First-principles data

Within a fit to the RPA's screening (on r2SCAN's bands), orthorhombic Sr₂Ga₂O₅ (Pbca) is found to have an inverse range of the screening of 1.37 Å⁻¹.
Within a fit to the RPA's screening (on r2SCAN's bands), ilmenite-type potassium metaantimonate is found to have an inverse range of the screening of 1.36 Å⁻¹.
orthorhombic AgTa₃O₈ (Ibam) was studied in a fit to the RPA's screening (on r2SCAN's bands), where its inverse range of the screening equals 1.45 Å⁻¹.
Ca4Bi2O (I4/mmm) was studied in a fit to the RPA's screening (on r2SCAN's bands), where its inverse range of the screening equals 1.18 Å⁻¹.
Within a fit to the RPA's screening (on r2SCAN's bands), defect chalcopyrite zinc gallium selenide is found to have an inverse range of the screening of 1.22 Å⁻¹.
Within a fit to the RPA's screening (on r2SCAN's bands), delafossite silver indium oxide (R-3m) is found to have an inverse range of the screening of 1.37 Å⁻¹.
Within a fit to the RPA's screening (on r2SCAN's bands), tetragonal In₂TeS₄ (I4/m) is found to have an inverse range of the screening of 1.22 Å⁻¹.
rhombohedral CuTaO₃ (R-3c) was studied in a fit to the RPA's screening (on r2SCAN's bands), where its inverse range of the screening equals 1.42 Å⁻¹.
Within a fit to the RPA's screening (on r2SCAN's bands), trigonal SrMg₂N₂ (P-3m1) is found to have an inverse range of the screening of 1.30 Å⁻¹.
Within a fit to the RPA's screening (on r2SCAN's bands), monoclinic Ga₄SnO₈ (C2/m) is found to have an inverse range of the screening of 1.41 Å⁻¹.
cristobalite-type BAsO4 (I-4) was studied in a fit to the RPA's screening (on r2SCAN's bands), where its inverse range of the screening equals 1.41 Å⁻¹.
Within a fit to the RPA's screening (on r2SCAN's bands), rhombohedral Y₃IrO₆ (R-3) is found to have an inverse range of the screening of 1.42 Å⁻¹.
ScSbTe3 (Pnma) was studied in a fit to the RPA's screening (on r2SCAN's bands), where its inverse range of the screening equals 1.17 Å⁻¹.
Within a fit to the RPA's screening (on r2SCAN's bands), 1T-hafnium disulfide (P-3m1) is found to have an inverse range of the screening of 1.30 Å⁻¹.
Within a fit to the RPA's screening (on r2SCAN's bands), monoclinic In₂Te₂Se (Cc) is found to have an inverse range of the screening of 1.14 Å⁻¹.
alpha-mercurous molybdate was studied in a fit to the RPA's screening (on r2SCAN's bands), where its inverse range of the screening equals 1.30 Å⁻¹.
Within a fit to the RPA's screening (on r2SCAN's bands), MgCdZn2S4 (I-42m) is found to have an inverse range of the screening of 1.24 Å⁻¹.
monoclinic Na₂Mg₂O₃ (P2₁/c) was studied in a fit to the RPA's screening (on r2SCAN's bands), where its inverse range of the screening equals 1.27 Å⁻¹.
Sc2Ge2O7 (Fd-3m) was studied in a fit to the RPA's screening (on r2SCAN's bands), where its inverse range of the screening equals 1.48 Å⁻¹.
Within a fit to the RPA's screening (on r2SCAN's bands), tetragonal AgZnGaS₃ (I-42d) is found to have an inverse range of the screening of 1.28 Å⁻¹.
orthorhombic BaTm₂ZnO₅ (Pnma) was studied in a fit to the RPA's screening (on r2SCAN's bands), where its inverse range of the screening equals 1.43 Å⁻¹.
Within a fit to the RPA's screening (on r2SCAN's bands), β-aluminum titanate (Cmcm) is found to have an inverse range of the screening of 1.41 Å⁻¹.
Within a fit to the RPA's screening (on r2SCAN's bands), monoclinic CsAsSe₂ (P2₁/c) is found to have an inverse range of the screening of 1.14 Å⁻¹.
Within a fit to the RPA's screening (on r2SCAN's bands), monoclinic In₄S₅ (C2/m) is found to have an inverse range of the screening of 1.22 Å⁻¹.